At the r²SCAN on PBEsol geometries level, randomly distributed substitutional F on Ni sites in intermetallic NiAl (Pm-3m, #221) (11.8 defects per 100 lattice sites, i.e. 24% of the Ni sublattice) (remark: the lattice partly rebuilt itself on relaxing) shows a rough share of the projected density of states at the Fermi level (on Ni) of 86 %, a rough share of the projected density of states at the Fermi level (on Al) of 12 % and a rough share of the projected density of states at the Fermi level (on F) of 2 %.

According to r²SCAN on PBEsol geometries, randomly placed Hf atoms on Ti sites in TiSi2 (Fddd) (24.8 per 100 lattice sites, or 74% of the Ti sites) has a rough share of the projected density of states at the Fermi level (on Ti) of 28 %, a rough share of the projected density of states at the Fermi level (on Si) of 25 % and a rough share of the projected density of states at the Fermi level (on Hf) of 47 %.

According to r²SCAN on PBEsol geometries, randomly distributed substitutional Cl on Mo sites in Mo (Im-3m, #229) (6.0 defects per 100 lattice sites) has a rough share of the projected density of states at the Fermi level (on Mo) of 98 % and a rough share of the projected density of states at the Fermi level (on Cl) of 2 %.

At the r²SCAN on PBEsol geometries level, randomly distributed substitutional Sn on Si sites in NiSi (nickel silicide) (Pnma, #62) (6.2 defects per 100 lattice sites, i.e. 12% of the Si sublattice) shows a rough share of the projected density of states at the Fermi level (on Ni) of 79 %, a rough share of the projected density of states at the Fermi level (on Si) of 17 % and a rough share of the projected density of states at the Fermi level (on Sn) of 5 %.